DFT results

baddeleyite-type hafnia, Va<sub>O</sub>–F<sub>O</sub> center, charge 0, spin 1/2, on the O site with 4 Hf at a mean 2.20 Å and the O site with 3 Hf at a mean 2.08 Å, about C1 symmetry, nucleus: Hf with 7 O at 2.04 to 2.27 Å, 3.57 Å from the atom with the most spin
functional: PBEsol on HSE06 geometries
remark: hardly checked against measurements for such a metal; the orbital term is left out, and may be large; the isotropic part lacks core polarization
isotropic hyperfine coupling constant of ¹⁷⁷Hf: 7.50 MHz
dipolar ¹⁷⁷Hf hyperfine coupling constant T (A∥ = a<sub>iso</sub> + 2T): -0.34 MHz